DFT results

When a single cobalt adatom on Cu(100) whose surface layer is a quarter Mn is calculated with transition-state theory on r²SCAN+rVV10 with PBEsol's prefactor (remark: not checked against measurements; the added element's arrangement is assumed; the prefactor is assumed, and may be tenfold off), the exchange rate per path with a surface atom at 25 °C is 0.00010 s⁻¹, the exchange rate per path with a surface atom at 100 °C is 0.23 s⁻¹, the exchange rate per path with a surface atom at 250 °C is 1500 s⁻¹ and the exchange rate per path with a surface atom at 400 °C is 190000 s⁻¹.
We ran transition-state theory on RPBE with r²SCAN+rVV10's prefactor on a single Mo adatom on a pseudomorphic monolayer Mo film on Ta(110) (remark: not checked against measurements; the added element's arrangement is assumed; the prefactor is assumed, and may be tenfold off) and found that its exchange rate per path with a surface atom at 25 °C is 2.6e-10 s⁻¹, its exchange rate per path with a surface atom at 100 °C is 6.1e-06 s⁻¹, its exchange rate per path with a surface atom at 250 °C is 0.59 s⁻¹ and its exchange rate per path with a surface atom at 400 °C is 340 s⁻¹.
When a single tungsten adatom on Mo(110) whose surface layer is a quarter Sn is calculated with transition-state theory on PBEsol with r²SCAN+rVV10's prefactor (remark: not checked against measurements; the added element's arrangement is assumed; the prefactor is assumed, and may be tenfold off), the exchange rate per path with a surface atom at 25 °C is 6.9e-25 s⁻¹, the exchange rate per path with a surface atom at 100 °C is 1.5e-17 s⁻¹, the exchange rate per path with a surface atom at 250 °C is 3.4e-09 s⁻¹ and the exchange rate per path with a surface atom at 400 °C is 0.00015 s⁻¹.